First-principles data

rev-vdW-DF2 run on reaction Al(CH3CH(CH2)CH3)2(iPr-amd)* → Al(CH3CH(CH2)CH3)(iPr-amd)* + CH3CH(CH2)CH3* on Al-terminated Ni2Al3(10-11), iPr-amd: N,N'-diisopropylacetamidinate finished: transition-state Al–C bond length for the bond being broken = 2.36 angstrom, imaginary frequency of the transition state (magnitude, rigid slab) = 484 cm^-1, net charge on the adsorbate at the saddle point (Bader partitioning) = -1.83 e, ZPE correction to E_a,fwd = -0.03 eV
rev-vdW-DF2 run on reaction Al(CH3CH(CH2)CH3)3* → Al(CH3CH(CH2)CH3)2* + CH3CH(CH2)CH3* on Al/Ni-terminated NiAl(110) precovered with 1.2 iPr-dad per nm², 1.64 nm² cell, iPr-dad: 1,4-diisopropyl-1,4-diazabutadiene finished: transition-state Al–C bond length for the bond being broken = 2.89 angstrom, imaginary frequency of the transition state (magnitude, rigid slab) = 66 cm^-1, net charge on the adsorbate at the saddle point (Bader partitioning) = 0.03 e, ZPE correction to E_a,fwd = 0.00 eV
rev-vdW-DF2 run on reaction Al(CH3CH(CH2)CH3)3* → Al(CH3CH(CH2)CH3)2* + CH3CH(CH2)CH3* on Al/Cu-terminated θ-CuAl2(101) finished: transition-state Al–C bond length for the bond being broken = 2.10 angstrom, imaginary frequency of the transition state (magnitude, rigid slab) = 46 cm^-1, net charge on the adsorbate at the saddle point (Bader partitioning) = -0.20 e, ZPE correction to E_a,fwd = 0.01 eV
rev-vdW-DF2 run on the reaction Al(C2H5)3* → Al(C2H5)2* + C2H5* on Al/Sc-terminated Al3Sc(111) precovered with 6.9 Br per nm², 1.16 nm² cell finished: transition-state Al–C bond length for the bond being broken = 2.65 angstrom, imaginary frequency of the transition state (magnitude, rigid slab) = 80 cm^-1, net charge on the adsorbate at the saddle point (Bader partitioning) = 0.77 e, ZPE correction to E_a,fwd = -0.03 eV
rev-vdW-DF2 run on surface reaction Al(CH3)3Br* + ZrBr3* → Al(CH3)2Br* + Zr(CH3)Br3* on Al-terminated D0_23-ZrAl3(110) (remark: the saddle is only one stage's, and another may be higher; DFT didn't follow the whole path) finished: transition-state Al–C bond length for the bond being broken = 3.32 angstrom, C···Zr distance in the TS geometry (bond making) = 2.58 angstrom, imaginary frequency of the transition state (magnitude, rigid slab) = 49 cm^-1, net charge on the adsorbate at the saddle point (Bader partitioning) = -1.29 e, ZPE correction to E_a,fwd = 0.02 eV